{"compound": "oxygen-vacancy–nitrogen complex near the amorphous HfO₂/amorphous SiO₂ interface (model no. 2)", "system": "0.3 Å into the amorphous HfO2 from interface 1", "method": "r²SCAN", "remark": "one site in one model; shallow levels aren't counted; the passivant doesn't stay bonded at the defect; includes a wider rearrangement of the stack; a more oxidized form may be more stable; its depth differs with its charge", "stable charge state at the a-HfO₂ VBM [e]": 5, "most stable charge state when E_F lies at the CBM of a-HfO₂ [e]": -1}